Simulation summary

Task: estimate the rev-vdW-DF2//r²SCAN+rVV10 result for the reaction N(g) → N(surface) on initially bare Ru(10-10), after adsorbing 17.4 N per nm² (0.92 nm² cell) (remark: r2SCAN+rVV10 missed its lab check; a rebuilt layer, which a real surface needn't reach; r2SCAN+rVV10's magnetism here may be an artefact).
Answer: mean energy of reaction for building up this coverage from zero -5.29 eV

Q: What does HSE06 on r²SCAN geometries give for iron on the aluminum sublattice at the Al-core 30° Shockley partial dislocation in aluminum arsenide in F4̄3m (Burgers vector 1/6⟨112⟩, line along ⟨110⟩, glide plane (111), core structure: glide set, with its core atoms paired along the line, one defect per 16.1 Å of line) (remark: not checked against measurements; includes the potential of a charged line, which depends on the cell)?
A: The charge transition level ε(+1/0) at the dislocation core, relative to the bulk VBM is 1.20 eV and the charge transition level ε(0/-1) at the dislocation core, relative to the bulk VBM is 1.34 eV.

Q: What does harmonic transition-state theory on RPBE//rev-vdW-DF2 give for the reaction Si2Cl6* → 2 SiCl3* on Co/Si-terminated CoSi(100) precovered with 13.7 Si per nm² (1.17 nm² cell) (remark: the barrier may be too low, as DFT didn't follow the whole path; DFT didn't follow the whole path; may be too fast, as any rise to the separated fragments isn't counted; the reactant is unbound in this method, so this means little)?
A: The lg(k_fwd/s⁻¹) at 200 °C is 5.1, the lg(k_fwd/s⁻¹) at 300 °C is 6.4 and the lg(k_fwd/s⁻¹) at 400 °C is 7.3.

Q: What does HISS give for the Nᵢ-N(C) associate in 4H-silicon carbide in P6₃mc (on the hexagonal site of C, net spin 1 μB at charge +1 and 0 μB at charge 0, in a metastable form at charge +1) (remark: such barriers missed their lab check, and real ones can be far lower)?
A: The classical hole capture barrier at charge 0 from the configuration coordinate diagram is 0.01 eV and the non-radiative hole-capture barrier by Marcus theory, starting from charge state 0 is 0.01 eV.

Task: estimate the r²SCAN on r²SCAN+rVV10 geometries result for a surface O atom (bonded to Si, and to Ge of the adsorbate; level with the adsorbate-free surface's top heavy atom; one of 2 alike) beside the adsorbed product of the step O-H* + O-GeCl3* → (O)2GeCl2* + HCl (earlier: GeCl4 binds at O-H and loses Cl as HCl) on amorphous SiO₂ surface with OH at an areal density of 4.1 nm⁻² (coverage 0.69 per nm²) (remark: one small patch, and a learned potential made the glass; the surface is metastable, as it has a lower form; the product may have lower forms).
Answer: atoms-in-molecules (AIM) charge on O in the ground state -1.43 e, Bader atomic charge q(O) in the core-hole final state, hole charge counted -0.81 e and peak-to-peak variation of the initial-state oxygen 1s shift among like atoms 0.07 eV

Q: What does r²SCAN+rVV10//rev-vdW-DF2 give for the surface step AlH₂* + CuI* → AlH₂I* + Cu* on the Al/Cu-terminated (001) surface of η2-CuAl, indexed with b < c < a (remark: the same calculation in rev-vdW-DF2 missed its lab check; the saddle is only one stage's, and another may be higher; DFT didn't follow the whole path)?
A: The activation barrier from reactants adsorbed at infinite separation is 0.60 eV.

Q: What does LAK on r²SCAN geometries give for a Ga atom (bonded to 5 O; to 4 O without the defect; 2.71 Å from the defect) at interstitial H (charge -1; as a hydroxyl; nearest metals Zn at 2.3 Å, Ga at 2.3 Å, Ga at 2.4 Å, Ga at 2.7 Å and Ga at 3.0 Å) in amorphous GaZnO_x (Ga/Zn = 5/1) (remark: such values missed their lab check; a learned potential made the glass; metals trap two of the electrons; includes a lasting rearrangement of the glass)?
A: The ⁷¹Ga NMR quadrupolar coupling parameter C_Q is -21.6 MHz.

Task: estimate the r2SCAN result for diffusion of interstitial N in trinickel aluminide in Pm3̄m (at the highest saddle for diffusion in three dimensions, N next to 3 Ni and 1 Al) (remark: run without spin, though r2SCAN would give the crystal moments).
Answer: partial charge on nitrogen from Bader analysis -1.25 e and V_Bader(N) 8.9 Å3

Task: estimate the ωB97X-D3(BJ) result for the gas-phase oxidative addition Ir(acac)(CO) + PH3 → IrH(acac)(PH2)(CO) (acac: acetylacetonate).
Answer: Hirshfeld partial charge on the Ir atom of the first reactant 0.11 e, reacting P-H bond distance in reactant 2 1.42 Å, MBO(P–H) for the reacting bond in the second reactant 0.98 and Hirshfeld charge on P in the second reactant 0.02 e

Task: estimate the r2SCAN result for interstitial Co at the perfect 60° dislocation in Si in Fd-3m (Burgers vector 1/2⟨110⟩, line along ⟨110⟩, glide plane (111), core structure: glide set, with a 5/7 ring and its core atoms paired along the line, one defect per 15.4 Å of line) (remark: this method missed its lab check).
Answer: segregation energy to the dislocation with E_F at VBM + 0.21 eV, sign chosen so that positive means attraction 0.38 eV and segregation energy to the dislocation with E_F at VBM + 0.34 eV, sign chosen so that positive means attraction 0.51 eV

Task: estimate the rev-vdW-DF2 result for the band of the antisymmetric Si-C stretch of CH3 bonded to Si (mixed with the rock of CH3 bonded to Si; 2 modes per cell) at the reacting site after the step N-H* + SiMe3(NMe2) → N-SiMe3* + HNMe2 on AlN(10-10), with one NH2 on each top Al and one H on each top N (0.9 nm² cell) (remark: not checked against measurements; the product may have lower forms).
Answer: I_IR per cell (E ⊥ surface) 1.5 km/mol

Q: What does PBEsol ΔSCF on r²SCAN+rVV10 geometries give for a C atom (bonded to 3 H and C) of intact adsorbed BuNH2 on hydroxylated anatase TiO₂ (001) facet with 4.7 singly coordinated OH groups per nm² (coverage 0.78 per nm²) (remark: not checked against measurements; the real surface's full reconstruction is left out; at best metastable, as a reacted form is lower)?
A: The core-level C 1s binding-energy shift (relative to C bonded to 3 H and C in gaseous BuNH2) is -0.38 eV.

Task: estimate the r²SCAN+rVV10 in VASP result for EtSH adsorbed on GaN(10-10), with one NH2 on each top Ga and one H on each top N (coverage 1.01 per nm², intact) (remark: not checked against measurements).
Answer: adsorption energy (negative if bound) -0.53 eV

Task: estimate the HSE06 result for La on Hf's site next to W on Hf's site in monoclinic HfO2 in P21/c (charge +2, spin 1/2, about C1 symmetry, nucleus: La with 7 O at 2.30 to 2.42 Å, part of the defect, 4.38 Å from the atom with the most spin).
Answer: integrated spin magnetization in the atom's Voronoi volume 0.021 electrons, s-orbital spin population in the atom's PAW sphere 0.003 electrons, p-projected spin magnetization within the atom's PAW sphere 0.014 electrons, integrated d spin density inside the atomic PAW sphere 0.003 electrons and f-projected spin magnetization within the atom's PAW sphere 0.003 electrons

Task: estimate the RPBE//rev-vdW-DF2 result for I transfer from adsorbed SiI₂N(CH₃)₂ to the Mo/Si-terminated tetragonal MoSi₂(110) surface to give SiIN(CH₃)₂* and I* (remark: not checked against measurements; an adsorbate has partly split).
Answer: reaction energy with each species adsorbed separately 0.17 eV

Task: estimate the ωB97X-D3(BJ) result for the product complex of the gas-phase protolysis Ni(Me-amd)2 + HCOOH → Ni(Me-amd)(HCOO) + HMe-amd (singlet; HMe-amd: N,N'-dimethylacetamidine, Me-amd: N,N'-dimethylacetamidinate).
Answer: d(H–N) for the bond formed by the reaction 1.03 Å and H-N Mayer bond order (bond formed by the reaction) 0.92

Task: estimate the HSE06 result for Cr on B's site in BN in F-43m (charge 0, spin 3/2, about C2v symmetry, nucleus: B with 4 N at 1.49 to 1.58 Å, 2.64 Å from the atom with the most spin, mean of 2 alike) (remark: in a test radical the isotropic part was over 25% off the all-electron value).
Answer: ¹¹B Fermi contact term A_iso 2.41 MHz and b(¹¹B) (A∥ = a + 2b) 1.23 MHz

Q: What does DD-PBE0 on HSE06 geometries give for P on In's site in zinc-blende InP in F-43m (charge +1, spin 1/2, about C3v symmetry, nucleus: In with 4 P at 2.56 to 2.57 Å, 10.51 Å from the atom with the most spin, mean of 3 alike) (remark: its structure isn't quite that of the measured centre; the isotropic part lacks core polarization)?
A: The isotropic hyperfine coupling constant a_iso for ¹¹⁵In is 27.8 MHz and the ¹¹⁵In anisotropic HF coupling A_aniso (A∥ = A_iso + 2A_aniso) is 1.04 MHz.

Q: What does r2SCAN give for an H atom (neighbours Zn at 1.75 Å (which has 3 O), In at 1.85 Å (3 O); nearest O at 2.27 and 2.63 Å) at an O vacancy with one H 2.2 Å away (charge 0; as H on metal; the missing O was bonded to 2 In and 1 Ga; the metals nearest to the vacant site are In at 1.7 Å, Ga at 1.9 Å, In at 2.9 Å, Zn at 3.2 Å and In at 3.4 Å) in a-InGaZnO (In:Ga:Zn = 3:1:1) (remark: a learned potential made the glass; it may ionize in a larger cell; this form is never the stable one in HSE06)?
A: The s-orbital spin population in the atom's PAW sphere is 0.065 electrons.

Task: estimate the HSE06 result for the C(O)-Al(Hf) associate in ordered Hf₀.₅Zr₀.₅O₂ in Pc (polar orthorhombic phase, Hf and Zr in alternate (001) planes, charge 0, spin 1/2, on the O site with 2 Hf and 1 Zr at a mean 2.11 Å, about C1 symmetry, nucleus: Zr with 7 O at 2.03 to 2.78 Å and 1 C at 2.31 Å, 2.31 Å from the atom with the most spin).
Answer: quadrupolar coupling constant of ⁹¹Zr 24.0 MHz, quadrupolar asymmetry parameter η_Q 0.27, integrated spin magnetization in the atom's Voronoi volume 0.001 electrons, s-orbital spin population in the atom's PAW sphere -0.003 electrons, integrated d spin density inside the atomic PAW sphere -0.003 electrons and f-projected spin magnetization within the atom's PAW sphere 0.001 electrons

Q: What does harmonic transition-state theory on optB88-vdW//rev-vdW-DF2 give for the reaction Rh(EtCp)(chd)* + H* → Rh(chd)* + EtCpH* on Rh(211) (EtCpH: 1-ethylcyclopentadiene, chd: 1,3-cyclohexadiene) (remark: the same calculation in rev-vdW-DF2 missed its lab check on barriers; the path may rise further; only an estimate, as no saddle converged)?
A: The log10 of the reverse reaction rate per site in s⁻¹ at unit coverages and 300 °C is -22.0.

Q: What does a mean-field microkinetic model on optB88-vdW//rev-vdW-DF2 (worse than guessing on published processes) give for Mo growth on Mo(111) by thermal ALD, half-cycle A: Mo(CO)₆, half-cycle B: NH₃ (doses: 10 Pa for 2 s then 100 Pa for 10 s, with 5 s purges) (remark: this model missed its lab check; the model has no sink for the precursor's carbon, so any that stays limits growth; saturation is unsure, as dense layers rebuild the surface; no growth of Mo, with solid MoN favoured; that may be false, as this functional puts deposition too far uphill; the precursor alone deposits more if its residues can form a compound)?
A: The net GPC (Mo, 100 °C) is 0.12 atoms/nm².

Q: What does r2SCAN give for Si on Hf's site next to Si on Hf's site in HfSiO4 in I41/amd (charge +2, C1 symmetry, local vibrational mode: the 3rd highest of 4 found about its light atoms, in a phonon gap) (remark: further local modes may be missing)?
A: The fractional contribution to the mode's kinetic energy from the defect's other silicon atom is 0.16, the fraction of the mode's kinetic energy on an O atom 1.68 Å from the defect's Si (larger fraction of 2 such atoms) is 0.12, the normalized kinetic energy distribution (KED) weight in the mode for a neighboring O atom 1.60 Å away from the defect's Si is 0.09, the mode kinetic energy fraction on the larger contributor of 2 nearby Si atoms is 0.08, the KE(Si)/KE(mode) for one of the defect's two Si atoms is 0.06 and the mode kinetic energy fraction on O at 1.68 Å from the defect Si atom (lower value of 2 such neighbors) is 0.05.

Q: What does LAK on r²SCAN geometries give for an O atom (bonded to 4 Zn; 3.85 Å from the defect) at an O vacancy (charge +2; the missing O was bonded to 1 Ga and 2 Zn; nearest metals Zn at 2.0 Å, Zn at 2.7 Å, Ga at 2.7 Å, Zn at 2.8 Å and Zn at 3.0 Å) in amorphous Ga-Zn oxide (Ga:Zn = 1:5) (remark: such values missed their lab check; a learned potential made the glass; includes a lasting rearrangement of the glass)?
A: The C_Q(¹⁷O) is 2.41 MHz.